Computed values

Cu2SiSe3 in Cmc21, (100)-oriented surface, 5.7 Å film
functional: DFT (PBEsol)
surface energy σ: 0.3 J/m2

Hf2ZrNbN4 in I-4m2, (100)-oriented surface, 11.2 Å film
functional: PET-OMAD-S (machine-learned potential)
surface energy σ: 1.3 J/m2

Ti5RhCo4 in P4/mmm, (101)-oriented surface, 11.5 Å film
functional: DFT (PBEsol)
surface energy σ: 2.6 J/m2

BaSrCdAs2 in Cmc21, (010)-oriented surface, 8.7 Å film
functional: r2SCAN meta-GGA
surface energy σ: 0.7 J/m2